near-interface C_O plus H in an a-Al2O3/a-InGaZnO4 stack, 2.8 Å deep in a-InGaZnO4, measured from interface 1
functional: HSE
remark: one site in one model; shallow levels aren't counted; the passivant doesn't stay bonded at the defect; includes a wider rearrangement of the stack; its depth differs with its charge
stable defect charge from VBM to CBM of amorphous InGaZnO4: 7 e